DFT results

compound	space group	case	method	nearest-neighbour Se–B distance, charge state +1 [Å]	distance of the Se atom from the lattice site, charge +1 [Å]
BN	F-43m	Se on N's site	r²SCAN	1.83	0.00